Computed values

PBE run on LiGaGe-type ZnLiSb(10-10), thickness t = 15.5 Å finished: surface energy = 0.71 J/m2
WC run on zinc-blende CdS [F-43m], (110) surface, 12.4 Å film finished: surface energy = 0.48 J/m2